Computed values

At the diffusion Monte Carlo on cohesion (with LDA's fixed nodes, against r²SCAN) level, MgSi2P2S2 [Fdd2] shows a diffusion Monte Carlo correction to the cohesive energy of -0.01 eV/atom.

According to diffusion Monte Carlo on cohesion (with LDA's fixed nodes, against r²SCAN), SrSc2O4 [Cmcm] has a diffusion Monte Carlo correction to the cohesive energy of -0.04 eV/atom.